{"formula": "K₄Ta₂S₁₁", "sg": "#2", "xc": "r²SCAN+rVV10", "shear modulus G [GPa]": 7.7, "elastic modulus (E) [GPa]": 20.0, "negative ratio of transverse to axial strain": 0.29, "theoretical density [g cm⁻³]": 3.26, "inverse volume compressibility [GPa]": 14.8, "AU": 2.1}
{"formula": "YCrB₄", "sg": "#55", "xc": "DFT (r2SCAN)", "shear modulus G [GPa]": 211, "elastic modulus (E) [GPa]": 471, "negative ratio of transverse to axial strain": 0.11, "theoretical density [g cm⁻³]": 5.18, "inverse volume compressibility [GPa]": 202, "AU": 0.06, "experiment": "density 5.14 g/cm³ (YCrB4 type)"}
{"formula": "La₂RhPd₃Ga₄", "sg": "#115", "xc": "DFT (r2SCAN)", "shear modulus G [GPa]": 25.2, "elastic modulus (E) [GPa]": 70.3, "negative ratio of transverse to axial strain": 0.40, "theoretical density [g cm⁻³]": 8.42, "inverse volume compressibility [GPa]": 112, "AU": 1.0}
{"formula": "NdMoReO₈", "sg": "#14", "xc": "DFT (r2SCAN)", "shear modulus G [GPa]": 17.6, "elastic modulus (E) [GPa]": 43.2, "negative ratio of transverse to axial strain": 0.22, "theoretical density [g cm⁻³]": 4.91, "inverse volume compressibility [GPa]": 24.9, "AU": 0.81}